DFT results

Compound	Symmetry	Method	Ionization energy [eV]	measured
tin disulfide (0001)	P63/mmc	r²SCAN+rVV10	6.66	SnS2 (P-3m1): ionisation energy 6.44 eV (single crystal, 300 K, slight surface contamination, possible band bending, XPS)